Calculated properties

PET-OMat-S (machine-learned potential) run on ordered Zr0.5Ti0.5Ni2 [No. 65] finished: energy of mixing ΔE_mix (reference states: TiNi2 and ZrNi2, both in space group I4/mmm) = 21.44 meV per atom